Within PBEsol, Zn₂ScGa₃O₈ [R3̄m, #166] is found to have a lowest optical phonon at the zone centre (negative if imaginary) of 115.0 cm⁻¹, a mean electronic relative permittivity of 4.370, a long-wavelength refractive index (mean over directions) of 2.090 and a birefringence (extraordinary less ordinary index) of 0.039.
Within HSE06, Y3LuB4 [Cm] (+1.6% biaxial strain in the (001) plane) is found to have a lowest optical phonon at the zone centre (negative if imaginary) of 110.5 cm⁻¹.
Ag₃Pt [I4/mmm, #139] was studied in HSE06, where its lowest optical phonon at the zone centre (negative if imaginary) equals 107.5 cm⁻¹.
Within SevenNet-l3i5 (machine-learned potential), BaPbMgO₂Br₂ [Cm, #8] is found to have a lowest optical phonon at the zone centre (negative if imaginary) of 52.44 cm⁻¹.
Ta₂PtCu₃ [R3̄m, #166] was studied in PET-OMat-S (machine-learned potential), where its lowest optical phonon at the zone centre (negative if imaginary) equals 69.85 cm⁻¹.
NiAuSn [I4/mmm] was studied in MACE-MPA-0 (machine-learned potential), where its lowest optical phonon at the zone centre (negative if imaginary) equals 56.04 cm⁻¹.
Within PBEsol, TiMoRu3Co3 [P4mm] is found to have a lowest optical phonon at the zone centre (negative if imaginary) of 128.0 cm⁻¹, a resistivity from phonons at 300 K (in the basal plane) of 27.19 μΩ cm, a resistivity from phonons at 300 K (along c) of 40.03 μΩ cm, an electron-phonon coupling constant λ of 0.670 and an electrons' mean free path at 300 K of 3.286 nm.
Pb2Cd2S3Se [R-3m] was studied in r2SCAN, where its lowest optical phonon at the zone centre (negative if imaginary) equals 44.77 cm⁻¹.
NbNi₂ [P6/mmm, #191] (on the lattice of MoNi2) was studied in PBEsol (remark: doubtful), where its lowest optical phonon at the zone centre (negative if imaginary) equals -37.02 cm⁻¹.
ordered Hg₀.₈Cd₀.₂S [R3m, #160] was studied in r2SCAN, where its lowest optical phonon at the zone centre (negative if imaginary) equals 18.35 cm⁻¹ and its lattice thermal conductivity across the c axis at 300 K equals 0.971 W/(m K).
Within vdW-DF2, ε-InSe [P6̄m2, #187] is found to have a lowest optical phonon at the zone centre (negative if imaginary) of 14.18 cm⁻¹.
Within PBEsol, GaAl4P5 [I-4] (-0.5% biaxial strain in the (110) plane) is found to have a lowest optical phonon at the zone centre (negative if imaginary) of 130.7 cm⁻¹, a mean electronic relative permittivity of 8.719 and a long-wavelength refractive index (mean over directions) of 2.953.
Within HSE06, ZrW₂Mo₅ [I4/mmm, #139] (on the lattice of TaW2Mo5) is found to have a lowest optical phonon at the zone centre (negative if imaginary) of 126.6 cm⁻¹.
ordered Zn₀.₂₅Cd₀.₅Hg₀.₂₅S [P4̄2m, #111] was studied in r2SCAN, where its lowest optical phonon at the zone centre (negative if imaginary) equals 36.61 cm⁻¹.
Within r2SCAN, Ca3Al2As4 [C2/c] (-1.2% biaxial strain in the (010) plane) is found to have a lowest optical phonon at the zone centre (negative if imaginary) of 81.41 cm⁻¹.
TaPtSi [P6₃mc, #186] was studied in PBEsol, where its lowest optical phonon at the zone centre (negative if imaginary) equals 86.40 cm⁻¹.